Simulation summary

Calculations on C_i near SiO2/4H-SiC on the polar (0001) and (0001̄) faces (model 3) (0.9 Å into the amorphous SiO2 from interface 1, the Si face, (0001), of 4H-SiC against SiO2, bonded to 1 C + 1 H at charge +2, bonded to 1 C + 1 H + 1 Si at charge -2) with HSE06 (remark: one site in one model; shallow levels aren't counted; the defect moves or rebonds away from this site) yield a stable charge with the Fermi level at the VBM of 4H-SiC of 2 e and a stable charge with the Fermi level at the CBM of 4H-SiC of 0.00 e.